Calculated properties

We ran DFT (r2SCAN) on mode I cleavage on (10-14) in Al2O3 [R-3c] (corundum-type structure, a cut that shares one atomic plane's atoms between the two sides, with O outermost on both sides) (remark: this cut was chosen for its relaxed work, and a flat one may break fewer bonds) and found that its cleavage stress σ at an opening of 0.15 Å (unrelaxed) is 28.7 GPa, its cleavage stress σ at an opening of 0.3 Å (unrelaxed) is 42.0 GPa, its cleavage stress σ at an opening of 0.45 Å (unrelaxed) is 46.2 GPa, its cleavage stress σ at an opening of 0.49 Å (unrelaxed) is 46.4 GPa, its cleavage stress σ at an opening of 0.6 Å (unrelaxed) is 45.4 GPa and its cleavage stress σ at an opening of 0.8 Å (unrelaxed) is 40.7 GPa.
We ran DFT (r2SCAN) on F-43m AlAs containing 3.4×10²⁰ cm⁻³ of Si_Al defects (1.56% of Al sites) (neutral dopants in a periodic supercell, undoped r2SCAN lattice parameters, without SOC) (remark: the same calculation in HSE06 missed its lab check) and found that its calculated ΔE_g on doping (host-like band edges) is -0.023 eV.
When interstitial Al in Mg3CdTe4 [P-43m] (an ordered alloy) is calculated with DD-RSH-CAM, the shortest Al–Te bond length, q = +3 is 2.62 angstrom, the shortest Al–Mg bond length, q = +1 is 2.99 angstrom and the shortest Al–Cd bond length, q = -1 is 2.53 angstrom.
When O on P's site next to Zn on Ga's site in zinc-blende GaP [F-43m] (charge -1, spin 1/2, about Cs symmetry, nucleus: P with 4 Ga at 2.35 to 2.38 Å, 2.38 Å from the atom with the most spin, mean of 2 alike) is calculated with hybrid DFT (HSE06) (remark: this charge is never the stable one), the spin density integrated over the atom's Voronoi cell is 0.060 electrons, the s-projected spin magnetization within the atom's PAW sphere is 0.006 electrons, the integrated p spin density inside the atomic PAW sphere is 0.020 electrons and the d-orbital spin population in the atom's PAW sphere is 0.004 electrons.
We ran RPBE//r2SCAN+rVV10 on the etch step (*Ge)(*GeH)2GeBr + Br2(g) → (*Ge)(*GeH)GeBr2 + *GeHBr (Br2 breaking the Ge-Ge chain bond) on Ge(110), with one H on each top Ge atom (1.36 nm² cell) (remark: not checked against measurements; a ligand bridges two atoms, which the equation doesn't show; other bonds change too) and found that its reaction energy relative to the separated reactants is 0.44 eV.
When thermal ALD of CuAl2 on Al/Cu-terminated θ-CuAl2(101) from [CuCl]3, then Al(CH3)2Cl, then H2 (doses: 10 Pa for 2 s then 100 Pa for 10 s then 100 Pa for 10 s, with 5 s purges) is calculated with a mean-field microkinetic model on r2SCAN+rVV10//rev-vdW-DF2 (worse than guessing on published processes) (remark: this model missed its lab check; growth may be false or begin too cold, as the functionals may put it too far downhill; growth from the precursor alone may be false; saturation is unsure, as dense layers rebuild the surface; self-limited growth, off the film's composition, with solid C favoured), the net Al GPC at 100 °C is 0.00 atoms/nm², the net Cu GPC at 100 °C is 4.8 atoms/nm², the net Al GPC at 200 °C is 0.00 atoms/nm² and the net Cu GPC at 200 °C is 2.6 atoms/nm².
We ran PBEsol on r2SCAN geometries on amorphous WSi2 with one W atom replaced by P (site-averaged) (remark: not checked against measurements; a learned potential made the glass; some hops differ from the host atom's; only 2 sites gave a value; sites were chosen for an easy hop of the host's atom) and found that its E_bind to an adjacent W vacancy (> 0 for attraction) is 0.44 eV and its E_a(vacancy hop) − E_a(W self-hop), from barrier difference minus vacancy binding is -1.33 eV.
We ran optB88-vdW//rev-vdW-DF2 on the reaction Al(Me-amd)(CH3)2* → Al(Me-amd)(CH3)* + CH3* on Al-terminated Ni2Al3(10-11) (Me-amd: N,N'-dimethylacetamidinate) (remark: the same calculation in rev-vdW-DF2 missed its lab check) and found that its E_a from the adsorbed reactant is 0.53 eV and its energy of the activated complex relative to the reactant in the gas phase is -1.89 eV.
We ran rev-vdW-DF2 on the reaction Ru(cod)(CO)3* → Ru(cyclo[CCH2CH2CHCHCH2CH2CH])(CO)3* + H* on Ru(0001) precovered with 7.5 O per nm² (1.59 nm² cell, cod: 1,5-cyclooctadiene) (remark: this method missed its lab check on clean surfaces' barriers) and found that its energy of the activated complex relative to the reactant in the gas phase is -2.29 eV and its ΔE_TS relative to the clean surface (gas-phase reference for both) is 1.46 eV.
We ran hybrid DFT (HSE06) on interstitial O in amorphous In2O3 (at a site where it rests at charge 0 as a peroxide ion, with O bonded to In at 2.15 Å, In at 2.40 Å, and O bonded to In at 2.20 Å, In at 2.23 Å, In at 2.26 Å) (remark: a learned potential made the glass; not checked against measurements, and a related check on crystals missed; a single hole may be bound too weakly; one site in one model; a lower form of another sort isn't counted) and found that its U_eff is -1.26 eV.
We ran DFT (r2SCAN) on interstitial C near the interface of HfO2/SiO2 on Si(001) (model 2) (0.1 Å into the amorphous SiO2 from interface 3, the second interface of SiO2 with HfO2, bonded to 2 O + 1 Si at charge +2, bonded to 1 Hf + 1 O + 1 Si at charge -1, Fermi level at the VBM of Si, against graphite) (remark: one site in one model; includes a wider rearrangement of the stack; not converged with the cell's size; not checked against measurements) and found that its E_f (q = +2) is 3.43 eV and its E_f (q = +1) is 3.80 eV.
When the surface reaction SiH3CH3_ad → SiH2CH3_ad + H_ad on Si-terminated TaSi2(10-12) in the presence of 6.5 coadsorbed I per nm² (slab cell with a surface area of 1.53 nm²) is calculated with harmonic transition-state theory on r2SCAN+rVV10//rev-vdW-DF2 (remark: the same calculation in rev-vdW-DF2 missed its lab check on clean surfaces' barriers; the barrier may be far too high, as the path may not begin at the reactant's lowest pose; the surface itself rearranges; the layer rearranges into a higher form than its reference, and a lower one may exist; the search may have missed a lower arrangement of the layer; the barrier may be far too high, as the top wasn't joined to the reactant; getting through the layer probably has a higher barrier; no saddle, as the path falls straight to the products), the base-10 logarithm of the reaction probability per incident gas molecule at 300 °C, if not blocked by the layer is -13.7.